Simulation summary

## Ca₄H₆BrCl [C2/m]
DD-RSH-CAM results
calculated energy band gap: 3.5 eV

## BaLa₂YRu [P4/mmm]
DFT (r2SCAN) results
calculated energy band gap: 0.0 eV

## TiCuAl [P4/nmm]
HISS results
calculated energy band gap: 0.0 eV

## Ru₂PtNi [Pmm2]
hybrid DFT (HSE06) results
calculated energy band gap: 0.0 eV

## L12 Pt₃Fe [Pm-3m]
AM05 results
calculated energy band gap: 0.0 eV

## Pt₂GeO₆ [C2/m]
GW (G0W0 from HSE06) results
calculated energy band gap: 3.8 eV

## Na₂HOCl [P2₁/m]
DSH results
calculated energy band gap: 8.3 eV

## BaPdInAl [R3m]
HSEsol+SOC results
calculated energy band gap: 0.0 eV

## K₂LaYTe₄ [P2/m]
hybrid DFT (HSE06) results
calculated energy band gap: 2.1 eV

## BeZnGe₂Sb₃P [P1]
evGW0@r²SCAN results
calculated energy band gap: 0.8 eV

## MgZr₃N [Pmmm], at 4 GPa
MS2 results
calculated energy band gap: 0.0 eV

## TiHfTaGe₆ [P2], at 4.5 GPa
DFT (LDA) results
calculated energy band gap: 0.0 eV